tetradymite-type Sb2SeTe2 (space group R-3m); optB88-vdW; frequency of the lowest Γ-point optical mode (negative values denote imaginary frequencies) 44.16 cm⁻¹
Hg4S3Se (space group Pmn21, No. 31); PET-OMat-S (machine-learned potential); frequency of the lowest Γ-point optical mode (negative values denote imaginary frequencies) 22.76 cm⁻¹
Rb3AuC4N4 (space group R3c); DFT (PBEsol); frequency of the lowest Γ-point optical mode (negative values denote imaginary frequencies) 30.03 cm⁻¹; mean high-frequency relative permittivity 2.660; orientationally averaged refractive index in the long-wavelength limit 1.631; refractive index difference n_e − n_o -0.003
chalcopyrite CuGaSe2 (space group I-42d); DFT (r2SCAN); frequency of the lowest Γ-point optical mode (negative values denote imaginary frequencies) 65.48 cm⁻¹; average κ_L at 300 K 8.587 W/(m·K); phonon thermal conductivity perpendicular to the c-axis at 300 K 8.229 W/(m·K); κ_L,c(300 K) 9.303 W/(m·K); Tr(κ_L)/3 at 300 K with zero isotopic mass variance 8.662 W/(m·K)
indium niobium oxide InNbO4 (space group P2/c, No. 13), shear strain of +3% between the [100] and [010] directions; DFT (PBEsol); frequency of the lowest Γ-point optical mode (negative values denote imaginary frequencies) 113.3 cm⁻¹
cesium rubidium magnesium hydride Cs2RbMg3H9 (space group R-3m, No. 166); DFT (r2SCAN); frequency of the lowest Γ-point optical mode (negative values denote imaginary frequencies) 56.62 cm⁻¹
Ga4InPAs4 (space group R3m, No. 160), P = 3 GPa; hybrid DFT (HSE06); frequency of the lowest Γ-point optical mode (negative values denote imaginary frequencies) 39.46 cm⁻¹
SnSiGe2 (space group Pm, No. 6); PET-OMAD-S (machine-learned potential); frequency of the lowest Γ-point optical mode (negative values denote imaginary frequencies) 33.31 cm⁻¹
intermetallic Ir5Pt3 (space group P4/mmm, No. 123); PET-MAD-S 1.6 (machine-learned potential); frequency of the lowest Γ-point optical mode (negative values denote imaginary frequencies) 49.72 cm⁻¹
platinum lead bismuth oxide PtPbBiO6 (space group P312, No. 149); DFT (PBEsol); frequency of the lowest Γ-point optical mode (negative values denote imaginary frequencies) 66.56 cm⁻¹
KZn2BO3Cl2 (space group R32); r2SCAN+D3(BJ)-ATM; frequency of the lowest Γ-point optical mode (negative values denote imaginary frequencies) 40.70 cm⁻¹; mean high-frequency relative permittivity 2.413; orientationally averaged refractive index in the long-wavelength limit 1.554; refractive index difference n_e − n_o -0.004
indium gallium aluminum arsenide InGa2Al2As5 (space group R3m, No. 160); PET-OMat-S (machine-learned potential); frequency of the lowest Γ-point optical mode (negative values denote imaginary frequencies) 37.09 cm⁻¹; average κ_L at 300 K 16.36 W/(m·K); phonon thermal conductivity perpendicular to the c-axis at 300 K 19.81 W/(m·K); Tr(κ_L)/3 at 300 K with zero isotopic mass variance 16.48 W/(m·K)
Li2InAlS2Se2 (space group P1); MACE-MPA-0 (machine-learned potential); frequency of the lowest Γ-point optical mode (negative values denote imaginary frequencies) 79.20 cm⁻¹
FrK3I4 (space group Cmmm); hybrid DFT (HSE06); frequency of the lowest Γ-point optical mode (negative values denote imaginary frequencies) 25.13 cm⁻¹
intermetallic ScZrRuPt (space group F-43m, No. 216), (001)-plane biaxial strain: -1%; SOGGA; frequency of the lowest Γ-point optical mode (negative values denote imaginary frequencies) 113.1 cm⁻¹
lutetium bismuth vanadium oxide LuBiV2O8 (space group I-4, No. 82); DFT (PBEsol); frequency of the lowest Γ-point optical mode (negative values denote imaginary frequencies) 91.61 cm⁻¹
Ba2NiSbO6 (space group Fm-3m); PET-OMat-S (machine-learned potential); frequency of the lowest Γ-point optical mode (negative values denote imaginary frequencies) 115.3 cm⁻¹
gold tin antimonide AuSn2Sb (space group R-3m, No. 166); DFT (PBEsol); frequency of the lowest Γ-point optical mode (negative values denote imaginary frequencies) 76.26 cm⁻¹
Ba4AsSe2Cl (space group P2/m, No. 10); hybrid DFT (HSE06); frequency of the lowest Γ-point optical mode (negative values denote imaginary frequencies) 51.82 cm⁻¹
NbTa2AsB2 (space group Amm2, No. 38); PET-OMAD-S (machine-learned potential); frequency of the lowest Γ-point optical mode (negative values denote imaginary frequencies) 65.67 cm⁻¹
intermetallic ZnNi2In (space group P63/mmc, No. 194); DFT (PBEsol); frequency of the lowest Γ-point optical mode (negative values denote imaginary frequencies) 98.60 cm⁻¹; phonon-limited basal-plane resistivity at 300 K 6.853 micro-ohm cm; c-axis resistivity due to electron-phonon scattering at 300 K 11.61 micro-ohm cm; total EPC strength λ 0.227; conduction-electron mean free path at 300 K 12.46 nm
InGa3Al2Sb6 (space group Cm); DFT (r2SCAN); frequency of the lowest Γ-point optical mode (negative values denote imaginary frequencies) 36.57 cm⁻¹
tetragonal SiS2, (110)-plane biaxial strain: +1.6%; DFT (r2SCAN); frequency of the lowest Γ-point optical mode (negative values denote imaginary frequencies) 119.2 cm⁻¹; average κ_L at 300 K 14.66 W/(m·K); phonon thermal conductivity perpendicular to the c-axis at 300 K 13.02 W/(m·K); κ_L,c(300 K) 17.93 W/(m·K); Tr(κ_L)/3 at 300 K with zero isotopic mass variance 14.92 W/(m·K)
Sn3S2Se4 (space group P3m1, No. 156), +1% strain along [0001], no Poisson relaxation; HSE06+D3(BJ); frequency of the lowest Γ-point optical mode (negative values denote imaginary frequencies) 23.36 cm⁻¹